Calculated properties

a single Ag adatom on monolayer h-BN under 1.5% of biaxial tension / transition-state theory on r²SCAN+rVV10 (remark: this method missed its lab check on barriers; the prefactor is assumed, and may be tenfold off; only a scale, as the barrier is under 3 kT) / single-path hopping rate in the most favorable direction at 25 °C 5.3e+12 s⁻¹ / single-path hopping rate in the most favorable direction at 100 °C 6.9e+12 s⁻¹ / single-path hopping rate in the most favorable direction at 250 °C 1e+13 s⁻¹ / single-path hopping rate in the most favorable direction at 400 °C 1.3e+13 s⁻¹
single Co adatom on the Ru_0.75W_0.25 top layer of Ru(0001) / transition-state theory on r²SCAN+rVV10 (remark: not checked against measurements; the added element's arrangement is assumed) / single-path hopping rate in the most favorable direction at 25 °C 8e+07 s⁻¹ / single-path hopping rate in the most favorable direction at 100 °C 6.4e+08 s⁻¹ / single-path hopping rate in the most favorable direction at 250 °C 7e+09 s⁻¹ / single-path hopping rate in the most favorable direction at 400 °C 2.6e+10 s⁻¹
adsorbed Cu monomer on Pt(111) stretched biaxially by 3% / transition-state theory on RPBE with PBEsol's prefactor (remark: not checked against measurements) / single-path hopping rate in the most favorable direction at 25 °C 2.7e+09 s⁻¹ / single-path hopping rate in the most favorable direction at 100 °C 1.1e+10 s⁻¹ / single-path hopping rate in the most favorable direction at 250 °C 5.3e+10 s⁻¹ / single-path hopping rate in the most favorable direction at 400 °C 1.3e+11 s⁻¹
isolated Pt adatom on fully H-terminated diamond(111), one H per top C atom / transition-state theory on PBEsol (remark: the same calculation in r2SCAN+rVV10 missed its lab check on barriers; it has partly or wholly broken a bond of the surface; the prefactor is assumed, and may be tenfold off) / single-path hopping rate in the most favorable direction at 25 °C 1.3e-13 s⁻¹ / single-path hopping rate in the most favorable direction at 100 °C 2.3e-08 s⁻¹ / single-path hopping rate in the most favorable direction at 250 °C 0.025 s⁻¹ / single-path hopping rate in the most favorable direction at 400 °C 58 s⁻¹
single Co atom adsorbed on clean WC(0001) with W as the outermost layer / transition-state theory on r²SCAN+rVV10 (remark: this method missed its lab check on barriers) / single-path hopping rate in the most favorable direction at 25 °C 550000 s⁻¹ / single-path hopping rate in the most favorable direction at 100 °C 1.3e+07 s⁻¹ / single-path hopping rate in the most favorable direction at 250 °C 4.6e+08 s⁻¹ / single-path hopping rate in the most favorable direction at 400 °C 3.4e+09 s⁻¹
individual Al adatom on a bare (-111)-oriented monoclinic HfO2 substrate / transition-state theory on r²SCAN+rVV10 (remark: this method missed its lab check on barriers) / single-path hopping rate in the most favorable direction at 25 °C 0.0019 s⁻¹ / single-path hopping rate in the most favorable direction at 100 °C 2.8 s⁻¹ / single-path hopping rate in the most favorable direction at 250 °C 12000 s⁻¹ / single-path hopping rate in the most favorable direction at 400 °C 1.2e+06 s⁻¹
lone Na atom adsorbed on H-covered Si(100)-2×1 (two H per dimer, one on each Si atom) / transition-state theory on r²SCAN+rVV10 (remark: this method missed its lab check on barriers; may depend on the cell and k-mesh; only a scale, as the barrier is under 3 kT) / single-path hopping rate in the most favorable direction at 25 °C 4.3e+10 s⁻¹ / single-path hopping rate in the most favorable direction at 100 °C 7.8e+10 s⁻¹ / single-path hopping rate in the most favorable direction at 250 °C 1.5e+11 s⁻¹ / single-path hopping rate in the most favorable direction at 400 °C 2.3e+11 s⁻¹
single Ag adatom on the Ni(100) surface / transition-state theory on r²SCAN+rVV10 with RPBE's prefactor (remark: this method missed its lab check on barriers) / single-path hopping rate in the most favorable direction at 25 °C 200000 s⁻¹ / single-path hopping rate in the most favorable direction at 100 °C 5.1e+06 s⁻¹ / single-path hopping rate in the most favorable direction at 250 °C 2e+08 s⁻¹ / single-path hopping rate in the most favorable direction at 400 °C 1.6e+09 s⁻¹
isolated Al adatom on Al(111) with in-surface Cu at a concentration of 1/4 ML / transition-state theory on r²SCAN+rVV10 (remark: not checked against measurements; the added element's arrangement is assumed) / single-path hopping rate in the most favorable direction at 25 °C 12 s⁻¹ / single-path hopping rate in the most favorable direction at 100 °C 2800 s⁻¹ / single-path hopping rate in the most favorable direction at 250 °C 1.4e+06 s⁻¹ / single-path hopping rate in the most favorable direction at 400 °C 4.4e+07 s⁻¹
single S adatom on clean NiAl(110) / transition-state theory on r²SCAN+rVV10 (remark: this method missed its lab check on barriers) / single-path hopping rate in the most favorable direction at 25 °C 230 s⁻¹ / single-path hopping rate in the most favorable direction at 100 °C 26000 s⁻¹ / single-path hopping rate in the most favorable direction at 250 °C 5.7e+06 s⁻¹ / single-path hopping rate in the most favorable direction at 400 °C 1.1e+08 s⁻¹
a single Zn adatom on monolayer MoSe2 / transition-state theory on HSE06//r²SCAN+rVV10 with r²SCAN+rVV10's prefactor (remark: the same calculation in r2SCAN+rVV10 missed its lab check on barriers; only a scale, as the barrier is under 3 kT) / single-path hopping rate in the most favorable direction at 25 °C 6.9e+11 s⁻¹ / single-path hopping rate in the most favorable direction at 100 °C 7.2e+11 s⁻¹ / single-path hopping rate in the most favorable direction at 250 °C 7.6e+11 s⁻¹ / single-path hopping rate in the most favorable direction at 400 °C 7.8e+11 s⁻¹
single titanium adatom on cobalt (0001) subjected to 1.5% in-plane biaxial compression / transition-state theory on r²SCAN+rVV10 with RPBE's prefactor (remark: not checked against measurements; only a scale, as the barrier is under 3 kT) / single-path hopping rate in the most favorable direction at 250 °C 3.1e+11 s⁻¹ / single-path hopping rate in the most favorable direction at 400 °C 5e+11 s⁻¹